Q: What does vdW-DF-cx give for CaGeS4Zn in I-4, No. 82?
A: The calculated min. direct gap is 1.425 eV.

Q: What does HISS give for B6C in R-3m (remark: doubtful)?
A: The calculated min. direct gap is 0.563 eV.

Task: estimate the mBJ result for wurtzite SZn in P63mc, No. 186 (at 2 GPa).
Answer: calculated min. direct gap 3.901 eV
When SZn (2H, P63mc) at ambient pressure is measured, the band gap is 3.91 eV (2 K, gap at Gamma).

Task: estimate the DD-r2SCANH result for Cs2CaH4 in I4/mmm.
Answer: calculated min. direct gap 5.618 eV

Task: estimate the evGW0@r2SCAN result for Al2Se4Te in I4/m, No. 87 (-3% uniaxial strain along [110]).
Answer: calculated min. direct gap 3.049 eV

Task: estimate the HISS result for ordered MgHf0.5Ti0.5O3 in R3, No. 146 (+1.5% uniaxial strain along [0001], other dimensions held).
Answer: calculated min. direct gap 6.308 eV

Q: What does TPSS give for FSeY in P4/nmm, No. 129?
A: The calculated min. direct gap is 1.702 eV.

Task: estimate the WC result for BaHSBr in P63mc.
Answer: calculated min. direct gap 3.813 eV

Task: estimate the r2SCAN result for AlCl6La in Fm-3m, No. 225.
Answer: calculated min. direct gap 4.225 eV

Task: estimate the r2SCAN result for AgAl2C2Cl8CuO2 in P1, No. 1 (-0.75% uniaxial strain along [010]).
Answer: calculated min. direct gap 3.939 eV

Q: What does DD-RSH-CAM give for LiGaO2 in I-42d?
A: The calculated min. direct gap is 7.156 eV.
Experiment gives LiGaO2 (orthorhombic, Pna21) a band gap of 5.6 eV.

Task: estimate the r2SCAN result for AsCoS in P213, No. 198.
Answer: calculated min. direct gap 1.432 eV